At the ωB97M-V//PBE0-D3(BJ) level, the gas-phase reaction RhCp(CO)2 + NH3 → Rh(NH2)(CO)2 + CpH (remark: not checked against measurements; the saddle lies below the separated products; the barrier from the reactants' complex may be much higher) shows a HTS − ΣH(separated reactants) at 298 K, one step of 134.0 kJ mol⁻¹, an activation Gibbs energy ΔG‡ at 298 K and 1 bar for a single step, with separated reactants as the zero of energy of 179 kJ mol⁻¹, an activation Gibbs energy ΔG‡ at 500 K and 1 bar for a single step, with separated reactants as the zero of energy of 210 kJ mol⁻¹ and an activation Gibbs energy ΔG‡ at 700 K and 1 bar for a single step, with separated reactants as the zero of energy of 241 kJ mol⁻¹. At the ωB97M-V//PBE0-D3(BJ) level, the gas-phase reaction Sr(OEt)2 → Sr(OH)(OEt) + C2H4 (remark: not checked against measurements) shows a one-step activation enthalpy at 298 K of 250.4 kJ mol⁻¹, a ΔG‡ (298 K, 1 bar), one step of 252 kJ mol⁻¹, a ΔG‡ (500 K, 1 bar), one step of 253 kJ mol⁻¹ and a ΔG‡ (700 K, 1 bar), one step of 255 kJ mol⁻¹. At the PBE0-D3(BJ)//ωB97X-D3(BJ) level, the gas-phase reaction MoH2Cp2 + Si(NH2)4 → MoH(NH2)Cp2 + SiH(NH2)3 (second reactant: a molecular model of an amino group; surface modeled: silicon nitride) (remark: not checked against measurements) shows a ΔH‡(298 K) relative to separated reactants on the singlet surface of 212.4 kJ mol⁻¹. According to r²SCAN-D4//ωB97X-D3(BJ), the gas-phase oxidative addition IrCp(CO) + CH4 → IrH(CH3)Cp(CO) (remark: the same calculation in ωB97M-V missed its lab check on activation energies; strong spin-orbit coupling is left out) has a Δ‡H at 298 K (triplet PES, referenced to separated reactants) of 124.3 kJ mol⁻¹. According to CCSD(T)//ωB97X-D3(BJ), the addition channel of the gas-phase WO₂Cl₂ + Si₂H₆ reaction leading to WO(SiH₃O)(SiH₃)Cl₂ (remark: not checked against measurements; its basis overbinds saddles with such heavy atoms, so the barrier is probably too low) has a ΔH‡(298 K) relative to separated reactants on the singlet surface of 118.5 kJ mol⁻¹. According to PBE0-D3(BJ), the gas-phase reaction TaF4(OiPr) → TaF4(OH) + propene (remark: not checked against measurements) has a one-step activation enthalpy at 298 K of 181.8 kJ mol⁻¹ and a single-step entropy of activation, ΔS‡, at 298 K and 1 bar of -9 J/(mol K). According to r²SCAN-D4//ωB97X-D3(BJ), the gas-phase conversion of TaCl₅ to TaCl₄I via protonolysis by HI with release of HCl (remark: the same calculation in ωB97M-V missed its lab check on activation energies; the saddle lies below the separated products) has a ΔH‡(298 K) relative to separated reactants on the singlet surface of 15.9 kJ mol⁻¹. According to CCSD(T)//PBE0-D3(BJ), the gas-phase reaction TiCp2Cl2 + H2 → TiCp2HCl + HCl (remark: not checked against measurements) has a HTS − ΣH(separated reactants) at 298 K, one step of 136.8 kJ mol⁻¹. According to CCSD(T)//PBE0-D3(BJ), the gas-phase reaction HfCp2Cl2 + HF → HfCp2FCl + HCl (remark: not checked against measurements; the barrier from the reactants' complex may be much higher) has a HTS − ΣH(separated reactants) at 298 K, one step of 25.6 kJ mol⁻¹. According to r²SCAN-D4//PBE0-D3(BJ), the gas-phase reaction AlHMe2 + NH3 → AlMe2(NH2) + H2 (remark: not checked against measurements; the barrier from the reactants' complex may be much higher) has a HTS − ΣH(separated reactants) at 298 K, one step of -19.5 kJ mol⁻¹. At the PW6B95-D3(BJ)//ωB97X-D3(BJ) level, the gas-phase ligand exchange Pt(MeCp)(CH3)3 + Zn(C2H5)2 → Pt(C2H5)(MeCp)(CH3)2 + Zn(C2H5)(CH3) (remark: not checked against measurements; a far lower saddle may exist) shows a ΔH‡(298 K) relative to separated reactants on the singlet surface of 156.1 kJ mol⁻¹. At the ωB97M-V//PBE0-D3(BJ) level, the gas-phase reaction Bi(OtBu)3 + HF → BiF(OtBu)2 + tBuOH (remark: not checked against measurements; the reactants first form a complex; the barrier from the reactants' complex may be much higher) shows a HTS − ΣH(separated reactants) at 298 K, one step of -40.9 kJ mol⁻¹, an activation Gibbs energy ΔG‡ at 298 K and 1 bar for a single step, with separated reactants as the zero of energy of 5 kJ mol⁻¹, an activation Gibbs energy ΔG‡ at 500 K and 1 bar for a single step, with separated reactants as the zero of energy of 37 kJ mol⁻¹ and an activation Gibbs energy ΔG‡ at 700 K and 1 bar for a single step, with separated reactants as the zero of energy of 70 kJ mol⁻¹. At the ωB97M-V//PBE0-D3(BJ) level, the gas-phase reaction SnCl3(NiPr2) → SnHCl3 + iPrN=CMe2 (remark: not checked against measurements) shows a one-step activation enthalpy at 298 K of 206.7 kJ mol⁻¹, a ΔG‡ (298 K, 1 bar), one step of 210 kJ mol⁻¹, a ΔG‡ (500 K, 1 bar), one step of 211 kJ mol⁻¹ and a ΔG‡ (700 K, 1 bar), one step of 212 kJ mol⁻¹. According to ωB97M-V//PBE0-D3(BJ), the gas-phase reaction vtms → Si(CH2)(CH3)(CHCH2) + CH4 (vtms: vinyltrimethylsilane, SiC5H12) (remark: this method missed its lab check on main-group barriers) has a ΔH‡(298 K), single step of 367.7 kJ mol⁻¹. According to r²SCAN-D4//ωB97X-D3(BJ), the gas-phase addition Nb((CH3)3CN)(N(CH3)2)3 + HCl → Nb((CH3)3CNH)(N(CH3)2)3Cl (remark: not checked against measurements) has a ΔH‡(298 K) relative to separated reactants on the singlet surface of -56.5 kJ mol⁻¹. At the PBE0-D3(BJ) level, the gas-phase reaction Mo(OiPr)6 + NH3 → Mo(NH2)(OiPr)5 + iPrOH (remark: not checked against measurements; the barrier from the reactants' complex may be much higher) shows a HTS − ΣH(separated reactants) at 298 K, one step of 92.0 kJ mol⁻¹ and a ΔS‡ (298 K, 1 bar), one step, relative to separated reactants of -190 J/(mol K). At the PW6B95-D3(BJ)//ωB97X-D3(BJ) level, the gas-phase oxidative addition of CH₃OH to Ru(CO)₄ to form RuH(CH₃O)(CO)₄ (remark: the same calculation in ωB97M-V missed its lab check on activation energies) shows a ΔH‡(298 K) relative to separated reactants on the singlet surface of 81.2 kJ mol⁻¹. According to r²SCAN-D4//PBE0-D3(BJ), the gas-phase reaction Hf(NHMe)4 → HfH(NHMe)3 + HN=CH2 (remark: not checked against measurements; the saddle lies below the separated products) has a one-step activation enthalpy at 298 K of 167.2 kJ mol⁻¹. According to optB88-vdW//PBE0-D3(BJ), the gas-phase reaction SiBr2I2 → SiBr2 + I2 (remark: the same calculation in ωB97M-V missed its lab check on main-group barriers) has a ΔH‡(298 K), single step of 247.5 kJ mol⁻¹. According to PBE0-D3(BJ)//ωB97M-V, the gas-phase reaction Fe(acac)3 + HF → FeF(acac)2 + Hacac (acac: acetylacetonato) (remark: not checked against measurements; a ground state's spin is unsure; the barrier from the reactants' complex may be much higher) has a HTS − ΣH(separated reactants) at 298 K, one step of 27.8 kJ mol⁻¹. At the ωB97M(2)//PBE0-D3(BJ) level, the gas-phase reaction RhHI2 → RhI + HI (remark: not checked against measurements; the saddle lies below the separated products; a ground state's spin is unsure; the program warned about an electronic state; the products need a change of spin) shows a one-step activation enthalpy at 298 K of 132.6 kJ mol⁻¹. According to CCSD(T)//ωB97X-D3(BJ), the gas-phase silylation MoO2F2 + SiH2Cl2 → MoO2(SiHCl2)F + HF (remark: not checked against measurements; its basis overbinds saddles with such heavy atoms, so the barrier is probably too low) has a ΔH‡(298 K) relative to separated reactants on the singlet surface of 170.6 kJ mol⁻¹. According to PBE0-D3(BJ), the gas-phase reaction SiH3(NsBu2) + NH3 → SiH2(NH2)(NsBu2) + H2 (remark: not checked against measurements; the barrier from the reactants' complex may be much higher) has a HTS − ΣH(separated reactants) at 298 K, one step of 136.3 kJ mol⁻¹ and a ΔS‡ (298 K, 1 bar), one step, relative to separated reactants of -165 J/(mol K). According to PW6B95-D3(BJ)//ωB97X-D3(BJ), the gas-phase abstraction VCl4 + H → VCl3 + HCl (remark: the same calculation in ωB97M-V missed its lab check on activation energies) has a Δ‡H at 298 K (triplet PES, referenced to separated reactants) of 3.6 kJ mol⁻¹. According to PBE0-D3(BJ)//ωB97X-D3(BJ), the gas-phase reaction NH3 + Si(CH3)(OSiH3)3 → CH4 + Si(NH2)(OSiH3)3 (second reactant: a molecular model of a methyl; surface modeled: a low-k organosilicate) (remark: not checked against measurements) has a ΔH‡(298 K) relative to separated reactants on the singlet surface of 194.0 kJ mol⁻¹. According to CCSD(T)//ωB97X-D3(BJ), the addition channel of the gas-phase MoO₂Cl₂ + SiH₄ reaction leading to MoH(O)(SiH₃O)Cl₂ (remark: not checked against measurements; its basis overbinds saddles with such heavy atoms, so the barrier is probably too low) has a ΔH‡(298 K) relative to separated reactants on the singlet surface of 91.3 kJ mol⁻¹. At the CCSD(T)//PBE0-D3(BJ) level, the gas-phase reaction Ni(acac)2 + H2 → NiH(acac) + Hacac (acac: acetylacetonato) (remark: not checked against measurements; the saddle lies below the separated products; a ground state's spin is unsure; the products need a change of spin; oxidative addition wasn't searched) shows a HTS − ΣH(separated reactants) at 298 K, one step of 125.4 kJ mol⁻¹. According to ωB97M(2)//PBE0-D3(BJ), the gas-phase reaction SiH3(SMe) → SiH2 + MeSH (remark: not checked against measurements; the saddle lies below the separated products) has a one-step activation enthalpy at 298 K of 257.1 kJ mol⁻¹. According to PBE0-D3(BJ)//ωB97X-D3(BJ), the gas-phase silylation IrH(CO)4 + Si2H6 → Ir(SiH3)(CO)4 + SiH4 (remark: not checked against measurements) has a ΔH‡(298 K) relative to separated reactants on the singlet surface of 214.1 kJ mol⁻¹. According to ωB97M-V//ωB97X-D3(BJ), the gas-phase abstraction WOF4 + H → WOF3 + HF (remark: this method missed its lab check on activation energies; strong spin-orbit coupling is left out) has a ΔH‡ (298 K, doublet path, vs. separated reactants) of 76.7 kJ mol⁻¹. According to optB88-vdW//PBE0-D3(BJ), the gas-phase reaction Si(CH3)3(OCH(CH2N(CH3)2)(CH3)) → CH3N(CH3)CH2C(CH3)O + SiH(CH3)3 (remark: the same calculation in ωB97M-V missed its lab check on main-group barriers) has a ΔH‡(298 K), single step of 261.3 kJ mol⁻¹. According to r²SCAN-D4//ωB97X-D3(BJ), the vapor-phase ligand metathesis of TiF₄ with SiH(CH₃)₃ giving TiHF₃ and SiF(CH₃)₃ (remark: not checked against measurements) has a ΔH‡(298 K) relative to separated reactants on the singlet surface of 82.4 kJ mol⁻¹.